compound  theory  remark  result
a-Si0.64N0.06H0.3 (2.162 g/cc)  DFT-r2SCAN  a learned potential made the glass  ε_s 12.3
a-La2O3-TiO2 (41.8 mol% La2O3, balance TiO2)  DFT-r2SCAN  a learned potential made the glass  ε_s 25.1
amorphous Zn60W20Sn11In9 oxide  DFT-r2SCAN  a learned potential made the glass  ε_s 13.3
amorphous B2O3-doped SiO2 (11.7 mol% B2O3)  r²SCAN with HSE06's shift  a learned potential made the glass  calculated Tauc optical gap 8.29 eV; refractive index (633 nm) 1.465
a-Ge40Se27Si20Te13  r²SCAN with HSE06's shift  a learned potential made the glass; this method failed a lab check: Tauc gap, between like materials  calculated Tauc optical gap 0.774 eV
a-Bi2O3-Ta2O5-ZrO2 (31.5 mol% Bi2O3 and 29.8 mol% Ta2O5, balance ZrO2)  r²SCAN+rVV10  a learned potential made the glass  mass density 7.797 g/cm^3; Young's modulus 80.1 GPa; average cation CN 5.94; average bond length d_avg 2.156 Å; formation energy per atom -2.64 eV atom⁻¹
amorphous B44Si39Ge17 oxide  DFT-r2SCAN  a learned potential made the glass  ε_s 3.86
a-S55As27Si18  DFT-HSE06  a learned potential made the glass  calculated E_gap (excl. tail states) 3.03 eV
a-Si0.45Y0.29Al0.17B0.09O1.15N0.38  DFT-r2SCAN  a learned potential made the glass  ε_s 9.62
amorphous Co45Fe29B26 alloy  DFT-r2SCAN  a learned potential made the glass  mass density 7.795 g/cm^3; average atomic coordination 12.1; average bond length d_avg 2.400 Å; formation energy per atom -0.0125 eV atom⁻¹
amorphous As41Ge20Te39  DFT-r2SCAN  a learned potential made the glass  ε_s 20.8
amorphous B59Al35Y6 oxynitride with 30% N  r²SCAN+rVV10  a learned potential made the glass  mass density 2.718 g/cm^3; Young's modulus 108 GPa; average cation CN 3.77; average bond length d_avg 1.695 Å; formation energy per atom -2.30 eV atom⁻¹
a-Al2O3-SrO-SiO2 (37 mol% SiO2 and 25.4 mol% Al2O3, balance SrO)  a learned potential  -  mass density 3.235 g/cm^3; total atomic number density 70.05 atoms/nm³; average cation coordination 4.964
a-La2O3-TiO2 (42.9 mol% La2O3, balance TiO2)  r²SCAN+rVV10  a learned potential made the glass  mass density 5.498 g/cm^3; Young's modulus 88.5 GPa; average cation CN 6.48; average bond length d_avg 2.311 Å; formation energy per atom -3.63 eV atom⁻¹
a-SiO2-B2O3-P2O5 (15.6 mol% B2O3 and 9.4 mol% P2O5, balance SiO2)  DFT-r2SCAN  a learned potential made the glass  ε_s 4.08
a-S50Te33Ge17  r²SCAN+rVV10  a learned potential made the glass  mass density 3.847 g/cm^3; Young's modulus 16.4 GPa; average atomic coordination 2.41; average bond length d_avg 2.388 Å; formation energy per atom -0.0852 eV atom⁻¹
a-As40Te35Sb25  r²SCAN with HSE06's shift  a learned potential made the glass; this method failed a lab check: Tauc gap, between like materials  calculated Tauc optical gap 0.539 eV
a-Si0.76Y0.24O1.66N0.14  r²SCAN with HSE06's shift  a learned potential made the glass  calculated Tauc optical gap 5.98 eV; refractive index (633 nm) 1.661
a-Hf0.85Si0.15O0.8N0.8  DFT-r2SCAN  a learned potential made the glass  ε_s 21.8
a-Nb2O5-Bi2O3 (27 mol% Bi2O3, balance Nb2O5)  r²SCAN+rVV10  a learned potential made the glass  mass density 5.387 g/cm^3; Young's modulus 63.6 GPa; average cation CN 5.69; average bond length d_avg 2.068 Å; formation energy per atom -2.55 eV atom⁻¹
a-Si0.58N0.42 (2.717 g/cc)  DFT-r2SCAN  a learned potential made the glass  ε_s 11.1
amorphous H42B23N23C12 at 2.002 g/cm³  r²SCAN+rVV10  a learned potential made the glass  Young's modulus 134 GPa; average atomic coordination 3.43; average bond length d_avg 1.486 Å; formation energy per atom -0.425 eV atom⁻¹; pressure (−Tr(σ)/3) 9.9 GPa
a-S58Si26Ag16  r²SCAN+rVV10  a learned potential made the glass  mass density 3.203 g/cm^3; Young's modulus 30.7 GPa; average atomic coordination 3.25; average bond length d_avg 2.335 Å; formation energy per atom -0.485 eV atom⁻¹
a-B2O3-Al2O3-SiO2 (34.4 mol% B2O3 and 25.6 mol% Al2O3, balance SiO2)  DFT-r2SCAN  a learned potential made the glass  ε_s 4.57
a-Si0.5Y0.3Al0.2O0.7N0.7  DFT-r2SCAN  a learned potential made the glass  ε_s 11.5
a-Ta2O5-SiO2 (41.3 mol% SiO2, balance Ta2O5)  r²SCAN with HSE06's shift  a learned potential made the glass  calculated Tauc optical gap 4.90 eV; refractive index (633 nm) 1.903
a-Se48Te38Ge14  DFT-r2SCAN  a learned potential made the glass  ε_s 17.9
a-La0.78Hf0.14Zr0.08O1.17N0.29  DFT-r2SCAN  a learned potential made the glass  ε_s 26.1
a-S50Ge32Te18  r²SCAN with HSE06's shift  a learned potential made the glass  refractive index (1550 nm) 2.516
amorphous As19Ge7Sb7Se67  DFT-HSE06  a learned potential made the glass  calculated E_gap (excl. tail states) 2.22 eV
a-S73As17Ag10  r²SCAN with HSE06's shift  a learned potential made the glass; this method failed a lab check: Tauc gap, between like materials  calculated Tauc optical gap 1.57 eV
amorphous Fe61Co27B12 alloy  DFT-r2SCAN  a learned potential made the glass  mass density 7.772 g/cm^3; average atomic coordination 12.3; average bond length d_avg 2.503 Å; formation energy per atom 0.0483 eV atom⁻¹